Simulation summary

Within r2SCAN+rVV10, the reaction Hf(NMe2)4 → C8H23HfN4* + H* (by C-H scission; Hf(NMe2)4 = tetrakis(dimethylamido)hafnium) at a full inhibitor layer of bis(dimethylamino)dimethylsilane (bound by SiMe2(NMe2)2 → SiC6H17N2* + ½ H2; 2.0 per nm²), less one molecule per cell, on clean Mo(110) (1.54 nm² periodic slab model) (remark: an unconfirmed saddle; the inhibitors move aside, over an unknown barrier) is found to have a qB(reacting Mo, TS) from Bader charge analysis of 0.19 e, a qB(reacting C, TS) from Bader charge analysis of 0.17 e and a qB(reacting H, TS) from Bader charge analysis of -0.18 e.
The reaction MoF6 → MoF5* + F* at a full inhibitor layer of 3-hexyne (bound by hexyne → C6H9* + ½ H2; 3.4 per nm²), less one molecule per cell, on clean W(110) (1.48 nm² periodic slab model) was studied in r2SCAN+rVV10 (remark: an unconfirmed saddle), where its qB(reacting Mo, TS) from Bader charge analysis equals 2.48 e and its qB(reacting F, TS) from Bader charge analysis equals -0.74 e.
Within r2SCAN+rVV10, the reaction O-H* + MoCl5 → O-MoCl4* + HCl at a full inhibitor layer of tris(dimethylamino)(methyl)silane (bound by SiMe(NMe2)3 + H* → SiC5H15N2* + C2H7N; 1.4 per nm²), less one molecule per cell, on a-SiO2 with an OH site density of 4.1 sites/nm² (1.45 nm² periodic slab model) (remark: one patch of a glass that a learned potential made; the slab has a lower form) is found to have a qB(reacting Mo, TS) from Bader charge analysis of 2.15 e and a qB(reacting Cl, TS) from Bader charge analysis of -0.43 e.